Calculated properties

NaScS2 (R-3m); r2SCAN shifted to the HSE06 gap; long-wavelength limit of the optical refractive index n_∞ 2.31; high-frequency relative permittivity 5.33; optical constant n at 589 nm 2.44; optical birefringence (λ → ∞) 0.160; birefringence value (Δn) at λ = 589 nm 0.210; ν_d 13
Tl4CePu3S8 (R-3m); r2SCAN+rVV10 shifted to the HSE06 gap; long-wavelength limit of the optical refractive index n_∞ 2.46; high-frequency relative permittivity 6.06; optical constant n at 589 nm 2.61; optical birefringence (λ → ∞) 0.117; birefringence value (Δn) at λ = 589 nm 0.198; direct-transition absorption onset at α = 1 × 10⁴ cm⁻¹ 2.49 eV
tetragonal Mg2PoS (I-42d); r2SCAN+rVV10 shifted to the HSE06 gap; long-wavelength limit of the optical refractive index n_∞ 2.31; high-frequency relative permittivity 5.35; optical constant n at 589 nm 2.48; optical birefringence (λ → ∞) 0.000; birefringence value (Δn) at λ = 589 nm 0.029; direct-transition absorption onset at α = 1 × 10⁴ cm⁻¹ 2.56 eV
Ir2O7Pb2 pyrochlore; r2SCAN shifted to the HSE06 gap + SOC; long-wavelength limit of the optical refractive index n_∞ 5.47; high-frequency relative permittivity 30.0; optical constant n at 589 nm 1.58; direct-transition absorption onset at α = 1 × 10⁴ cm⁻¹ 0.69 eV; theoretical optical absorption onset relative to E_g 0.15 eV; direct-transition absorption onset at α = 10 × 10⁴ cm⁻¹ 0.74 eV
trigonal K2O7Sn2Ti2 (P-3m1); r2SCAN shifted to the HSE06 gap; long-wavelength limit of the optical refractive index n_∞ 1.96; high-frequency relative permittivity 3.86; optical constant n at 589 nm 2.05; optical birefringence (λ → ∞) 0.136; birefringence value (Δn) at λ = 589 nm 0.182; ν_d 15
tetragonal BrCs2I5Sn (I4mm); r2SCAN+rVV10 shifted to the HSE06 gap; long-wavelength limit of the optical refractive index n_∞ 2.14; high-frequency relative permittivity 4.60; optical constant n at 589 nm 2.21; optical birefringence (λ → ∞) 0.048; birefringence value (Δn) at λ = 589 nm 0.092; direct-transition absorption onset at α = 1 × 10⁴ cm⁻¹ 1.38 eV
cubic HgIr2S4 (Fd-3m); r2SCAN shifted to the HSE06 gap; long-wavelength limit of the optical refractive index n_∞ 3.21; high-frequency relative permittivity 10.3; optical constant n at 589 nm 3.83; direct-transition absorption onset at α = 1 × 10⁴ cm⁻¹ 2.14 eV; theoretical optical absorption onset relative to E_g 0.27 eV; direct-transition absorption onset at α = 10 × 10⁴ cm⁻¹ 2.38 eV
HgCrBr3 (R-3); r2SCAN+U+rVV10 shifted to the HSE06 gap; long-wavelength limit of the optical refractive index n_∞ 2.38; high-frequency relative permittivity 5.65; optical constant n at 589 nm 2.33; optical birefringence (λ → ∞) 0.003; birefringence value (Δn) at λ = 589 nm 0.087; direct-transition absorption onset at α = 1 × 10⁴ cm⁻¹ 0.91 eV
Rb2SnIBr5 (I4mm); r2SCAN+rVV10 shifted to the HSE06 gap; long-wavelength limit of the optical refractive index n_∞ 1.93; high-frequency relative permittivity 3.74; optical constant n at 589 nm 2.08; optical birefringence (λ → ∞) 0.060; birefringence value (Δn) at λ = 589 nm 0.223; direct-transition absorption onset at α = 1 × 10⁴ cm⁻¹ 2.12 eV
KNaRhCl6 (P312); r2SCAN+rVV10 shifted to the HSE06 gap; long-wavelength limit of the optical refractive index n_∞ 2.04; high-frequency relative permittivity 4.18; optical constant n at 589 nm 2.63; optical birefringence (λ → ∞) 0.073; birefringence value (Δn) at λ = 589 nm 1.433; direct-transition absorption onset at α = 1 × 10⁴ cm⁻¹ 1.50 eV
tetragonal Ga2SbSe4 (P4/nnc); r2SCAN+rVV10 shifted to the HSE06 gap; long-wavelength limit of the optical refractive index n_∞ 2.94; high-frequency relative permittivity 8.64; optical constant n at 589 nm 3.33; optical birefringence (λ → ∞) 0.194; birefringence value (Δn) at λ = 589 nm 0.338; direct-transition absorption onset at α = 1 × 10⁴ cm⁻¹ 2.68 eV
La2YCuS5 (Pnma); r2SCAN shifted to the HSE06 gap; long-wavelength limit of the optical refractive index n_∞ 2.63; high-frequency relative permittivity 6.94; optical constant n at 589 nm 2.87; optical birefringence (λ → ∞) 0.041; birefringence value (Δn) at λ = 589 nm 0.059; direct-transition absorption onset at α = 1 × 10⁴ cm⁻¹ 2.23 eV
Cs2VTe2S (C2/m); r2SCAN+rVV10 shifted to the HSE06 gap; long-wavelength limit of the optical refractive index n_∞ 2.26; high-frequency relative permittivity 5.09; optical constant n at 589 nm 2.57; optical birefringence (λ → ∞) 0.388; birefringence value (Δn) at λ = 589 nm 0.708; direct-transition absorption onset at α = 1 × 10⁴ cm⁻¹ 2.00 eV
Cs3PrAc2O6 (C2/m); r2SCAN shifted to the HSE06 gap; long-wavelength limit of the optical refractive index n_∞ 1.90; high-frequency relative permittivity 3.60; optical constant n at 589 nm 1.94; optical birefringence (λ → ∞) 0.053; birefringence value (Δn) at λ = 589 nm 0.057; ν_d 34
monoclinic O5TaW (C2/c); r2SCAN+U shifted to the HSE06 gap; long-wavelength limit of the optical refractive index n_∞ 2.45; high-frequency relative permittivity 6.00; optical constant n at 589 nm 2.62; optical birefringence (λ → ∞) 0.439; birefringence value (Δn) at λ = 589 nm 0.567; direct-transition absorption onset at α = 1 × 10⁴ cm⁻¹ 2.82 eV
monoclinic Ga2O12RuSr6 (C2/m); r2SCAN shifted to the HSE06 gap; long-wavelength limit of the optical refractive index n_∞ 2.55; high-frequency relative permittivity 6.50; optical constant n at 589 nm 2.30; optical birefringence (λ → ∞) 0.743; birefringence value (Δn) at λ = 589 nm 0.751; direct-transition absorption onset at α = 1 × 10⁴ cm⁻¹ 0.91 eV